We ran r²SCAN+U on B2BaCuO5 [C2] and found that its magnetic moment per atom is 0.11 μB/atom. We ran optB88-vdW on Cs2F6KMn [Fm-3m] and found that its magnetic moment per atom is 0.40 μB/atom. We ran r²SCAN+rVV10 on NbCo3 [P63mc] and found that its magnetic moment per atom is 1.20 μB/atom. Experiment gives NbCo3 (C15, Fd-3m) a saturation moment per atom of 0.128 μB. When CsGdHgSe3 [Cmcm] is calculated with vdW-DF3-opt2, the magnetic moment per atom is 1.17 μB/atom. We ran r²SCAN0 on modified-fluorite O2Ru (remark: in its own antiferromagnetic order) and found that its magnetic moment per atom is 0.00 μB/atom. We ran BEEF-vdW on CeCo3B2 [P6/mmm] and found that its magnetic moment per atom is 0.00 μB/atom. When Ba2GdInSe5 [Cmc21] is calculated with LAK, the magnetic moment per atom is 0.78 μB/atom. We ran r²SCAN+D3 on Fe2O4Yb [R-3m] (remark: in its own antiferromagnetic order) and found that its magnetic moment per atom is 0.00 μB/atom. We ran optB86b-vdW on AsCeRh [Pnma] and found that its magnetic moment per atom is 0.00 μB/atom. We ran PBE+D3 on C14 HfMn2 [P63/mmc] and found that its magnetic moment per atom is 0.34 μB/atom. When spinel Cr2HgS4 is calculated with SCAN, the magnetic moment per atom is 0.86 μB/atom. In experiments on it, the saturation moment per atom is 0.764 μB (spinel). When Bi2Fe4O9 [Pbam] is calculated with r²SCAN0 (remark: in its own antiferromagnetic order), the magnetic moment per atom is 0.00 μB/atom.